Q: What does r2SCAN give for ZrPd5P (P4/mmm)?
A: The states at the Fermi level per eV per atom of its element (Zr 4d) is 0.39, the states at the Fermi level per eV per atom of its element (Pd 4d) is 0.22 and the states at the Fermi level per eV per atom of its element (P 3p) is 0.47.

Task: estimate the r2SCAN result for tetragonal Fe₅Si (P4/mmm).
Answer: states at the Fermi level per eV per atom of its element (Fe 3d) 0.45 and states at the Fermi level per eV per atom of its element (Si 3p) 0.18

Q: What does r2SCAN give for rhombohedral SrMg₂Zn₂Ge₂ (R-3m)?
A: The states at the Fermi level per eV per atom of its element (Sr 4d) is 0.38, the states at the Fermi level per eV per atom of its element (Zn 3d) is 0.007, the states at the Fermi level per eV per atom of its element (Ge 4s) is 0.019 and the states at the Fermi level per eV per atom of its element (Ge 4p) is 0.16.

Task: estimate the r2SCAN result for hexagonal Zr₂AsN (P6₃/mmc).
Answer: states at the Fermi level per eV per atom of its element (Zr 4d) 0.29, states at the Fermi level per eV per atom of its element (As 4s) 0.004, states at the Fermi level per eV per atom of its element (As 4p) 0.040 and states at the Fermi level per eV per atom of its element (N 2p) 0.028